crystal; space group; theory; result
ScCoNi3As4; P3m1; r²SCAN+rVV10; formation energy per atom -0.44 eV atom⁻¹
SrCdI₄; Cmcm, No. 63; r²SCAN+rVV10; "modulus of rigidity (G) 5 GPa; Young modulus 13 GPa"